Simulation summary

At the PBEsol on HSE06 geometries level, Zn at the Ga position (Zn<sub>Ga</sub>) in alpha-GaN (charge 0, spin 1/2, about Cs symmetry, nucleus: Zn with 4 N at 1.98 to 2.15 Å, part of the defect, 2.15 Å from the atom with the most spin) (remark: the isotropic part lacks core polarization) shows an isotropic hyperfine coupling constant of ⁶⁷Zn of -13.7 MHz and a ⁶⁷Zn anisotropic hyperfine constant b (A∥ = a + 2b) of 4.63 MHz. According to r²SCAN, C at the coincidence heterointerface of Cu(111) on Si-terminated 3C-SiC(111) (areal solute density 1/0.72 nm⁻², commensurate 13:9 surface cells, θ = 13.9°, ε(SiC) = -1.4%, -1.4%) (remark: not checked against measurements; an idealized interface, with no sites tried inside the SiC; the conductor would break within itself first) has a surface segregation energy of an interstitial solute from bulk Cu onto the Cu fracture surface (< 0 when bound) of -0.30 eV. At the B3LYP-D4/C-PCM level, the second intermediate in the aqueous cleavage of the Si-Si bond of Si(OH)3-SiH3 (a cluster model of silicon) by water (helped by NH3) (3 further explicit waters, etchant at 1 mol/L, associative path; at this point: with the bond broken and a new group on the center) shows a r(Si–Si_leaving) of 4.282 Å. According to HSE06-D3(BJ)//r2SCAN+rVV10, the reaction O-Hf(NEtMe)3* + N2H4 → O-Hf(NEtMe)2(NHNH2)* + HNEtMe (co-reactant's ligand exchange; following O-H* + Hf(NEtMe)4 → O-Hf(NEtMe)3* + HNEtMe; the grafted Hf is bonded to one O and one OH of the surface) on silanol-terminated SiO<sub>2</sub>(101) in the α-cristobalite structure, α<sub>OH</sub> = 4.9 OH/nm² (single silanols only) (1.63 nm² surface cell) (remark: not checked against measurements; includes a rearrangement after desorption; other bonds change too) has an energy needed to release the adsorbed product into the gas phase of -0.10 eV. According to scalar-relativistic r2SCAN, a neutral Fe atom interacting with a neutral Ga atom in vacuum (minimum-energy electronic state among those found) has an energy spacing of the two most stable electronic configurations identified at an interatomic distance of 1.3 Å of 0.86 eV, an energy spacing of the two most stable electronic configurations identified at an interatomic distance of 1.4 Å of 0.91 eV, an energy spacing of the two most stable electronic configurations identified at an interatomic distance of 1.5 Å of 0.52 eV, an energy spacing of the two most stable electronic configurations identified at an interatomic distance of 1.6 Å of 0.30 eV, an energy spacing of the two most stable electronic configurations identified at an interatomic distance of 1.8 Å of 0.02 eV and an energy spacing of the two most stable electronic configurations identified at an interatomic distance of 2 Å of 0.48 eV. At the HSE06 on r2SCAN geometries level, an In atom (neighbours O at 2.04, 2.21, 2.21, 2.23 and 2.29 Å; H at 1.90 Å; nearest metal In at 3.02 Å; 1.9 Å from the defect) at an O vacancy holding one H (charge 0; as H on metal; the missing O was bonded to 3 In; nearest metals In at 1.9 Å, In at 2.1 Å, In at 2.5 Å, Zn at 2.6 Å and In at 3.6 Å) in amorphous InGaZnO_x (In/Ga/Zn molar ratio 3/1/1) (remark: a learned potential made the glass; this form is never the stable one in HSE06) shows a s-projected atomic spin population (PAW sphere) of 0.006 electrons, an α minus β p-electron population in the atom's PAW sphere of 0.008 electrons and a local d spin magnetization in the PAW sphere of 0.004 electrons. At the HSE06 on r2SCAN geometries level, an O atom (bonded to 2 In and 1 Zn; to 3 In and 1 Zn without the defect; 2.73 Å from the defect) at an O vacancy holding one H (charge -1; as H on metal; the missing O was bonded to 3 In; nearest metals In at 1.5 Å, In at 2.2 Å, Ga at 2.5 Å, In at 2.7 Å and In at 3.5 Å) in amorphous InGaZnO_x (In/Ga/Zn molar ratio 3/1/2) (remark: such values missed their lab check; a learned potential made the glass; it may ionize in a larger cell; metals trap two of the electrons, and in HSE06 such forms are almost never as stable as charge +1; includes a lasting rearrangement of the glass) shows a ¹⁷O quadrupole coupling constant (C_Q) of 1.59 MHz. At the r²SCAN level, Ge (Fd-3m) doped with 0.463 at.% substitutional Bi (2.0×10²⁰ cm⁻³) (periodic array of neutral dopants, at the undoped r2SCAN lattice, conduction band edge taken at L) (remark: the same calculation in HSE06 missed its lab check) shows a spin–orbit coupling (SOC) correction to the optical mass for rigid-band filling of the pure host to the same electron density of 0.0 %.